First-principles data

With MS0, we obtain for a neutral He interstitial in Ag9In2Ga in P4/mmm (24-atom cell, from the pure elements) (remark: doubtful: it includes the strain energy of another functional's geometry) a formation energy of 2.77 eV.
Calculations on neutral V(Ga) in BiGaO3 in Pnma (40-atom cell, chemical potentials of the pure elements) with optPBE-vdW (remark: doubtful: it includes the strain energy of another functional's geometry) yield a formation energy of 6.16 eV.
Calculations on neutral V(Pt) in MgPt2Al in I4/mmm (32-atom cell, chemical potentials of the pure elements) with LAK (remark: doubtful: it includes the strain energy of another functional's geometry) yield a formation energy of 2.01 eV.
With MS-B86bl, we obtain for neutral V(Si) (next to 4 Mo, 6 Si, 1 Ta and 1 Ti) in TiMo2TaSi4 in Pmm2 (32-atom cell, chemical potentials of the pure elements) (remark: doubtful: it includes the strain energy of another functional's geometry) a formation energy of 2.36 eV.
With PET-MAD-S 1.6+D3(BJ) (machine-learned potential), we obtain for neutral V(S) in Hg6S2Se3Te in P-4m2 (24-atom cell, chemical potentials of the pure elements) a formation energy of 1.24 eV.
With rVV10, we obtain for neutral V(Hf) in HfZrTiTe6 in P3m1 (36-atom cell, chemical potentials of the pure elements) a formation energy of 3.87 eV.
With r²SCAN+D3(BJ), we obtain for neutral V(Zn) (site 1 of 2) in TiRh4Zn2Ge in P4/mmm (32-atom cell, chemical potentials of the pure elements) a formation energy of 0.86 eV.
With r²SCAN+rVV10+SOC, we obtain for a neutral Te vacancy (site 3 of 3) in Hg3Zn2Se2Te3 in Cm (30-atom cell, from the pure elements) (remark: doubtful: it includes the strain energy of another functional's geometry) a formation energy of 1.70 eV.
With MS0, we obtain for neutral V(Ti) (next to 8 Ni and 6 Ti) in Ti3MoNi2 in P4/mmm (24-atom cell, chemical potentials of the pure elements) (remark: doubtful: it includes the strain energy of another functional's geometry) a formation energy of 2.43 eV.
Calculations on neutral V(N) (site 2 of 6) in InGa2Al5N8 in Pmm2 (32-atom cell, chemical potentials of the pure elements) with LDA (remark: doubtful: it includes the strain energy of another functional's geometry) yield a formation energy of 4.54 eV.
Calculations on neutral H(i) in CdSn5Te6 in C2/m (36-atom cell, chemical potentials of the pure elements) with MACE-MPA-0 (machine-learned potential) yield a formation energy of 0.84 eV.
Calculations on neutral Rh(Hf) in HfIrRh2 in P4/mmm (32-atom cell, chemical potentials of the pure elements) with PBEsol yield a formation energy of 3.39 eV.
Calculations on neutral Ge(Sn) (next to 2 Ge and 2 Si) in SnGe2Si4 in Imm2 (28-atom cell, chemical potentials of the pure elements) with vdW-DF2 (remark: doubtful: it includes the strain energy of another functional's geometry) yield a formation energy of -0.78 eV.
With r²SCAN+rVV10, we obtain for a neutral Si vacancy (next to 6 Si, 2 Ti, 2 V and 2 Zr) in ZrTiV2Si8 in P1 (36-atom cell, from the pure elements) (remark: doubtful: it includes the strain energy of another functional's geometry) a formation energy of 0.27 eV.
Calculations on neutral V(Ni) (4-fold site) in ScNi3B2 in Imma (36-atom cell, chemical potentials of the pure elements) with MACE-MPA-0 (machine-learned potential) yield a formation energy of 2.46 eV.
Calculations on neutral V(Mn) in KMnCl3 in P-1 (30-atom cell, chemical potentials of the pure elements) with r²SCAN+rVV10 (remark: doubtful: it includes the strain energy of another functional's geometry) yield a formation energy of 4.48 eV.